DFT results

Task: estimate the r2SCAN result for the Ca-Rh-Sn compound Ca$_{3}$Rh$_{4}$Sn$_{2}$ (#12).
Answer: reflectance (λ = 450 nm) 50 %, reflectance (λ = 550 nm) 53 %, reflectance (λ = 633 nm) 55 % and reflectance (λ = 650 nm) 55 %

Q: What does r2SCAN give for the Rh-Pd-Sn compound RhPdSn$_{2}$ (#26)?
A: The reflectance (λ = 450 nm) is 51 %, the reflectance (λ = 550 nm) is 54 %, the reflectance (λ = 633 nm) is 57 % and the reflectance (λ = 650 nm) is 57 %.

Task: estimate the r2SCAN result for hafnium aluminum germanide (HfAl$_{2}$Ge) (#139).
Answer: reflectance (λ = 450 nm) 61 %, reflectance (λ = 550 nm) 59 %, reflectance (λ = 633 nm) 57 % and reflectance (λ = 650 nm) 56 %

Task: estimate the r2SCAN result for the Li-Pt-Al compound Li$_{2}$PtAl (#216).
Answer: reflectance (λ = 450 nm) 69 %, reflectance (λ = 550 nm) 76 %, reflectance (λ = 633 nm) 84 % and reflectance (λ = 650 nm) 85 %

Q: What does r2SCAN give for the Sr-Zn-In-Al compound Sr$_{2}$Zn$_{4}$InAl$_{3}$ (#115)?
A: The reflectance (λ = 450 nm) is 53 %, the reflectance (λ = 550 nm) is 58 %, the reflectance (λ = 633 nm) is 53 % and the reflectance (λ = 650 nm) is 51 %.

Task: estimate the r2SCAN result for strontium manganese arsenide (SrMnAs$_{2}$) (#129).
Answer: reflectance (λ = 450 nm) 33 %, reflectance (λ = 550 nm) 33 %, reflectance (λ = 633 nm) 33 % and reflectance (λ = 650 nm) 34 %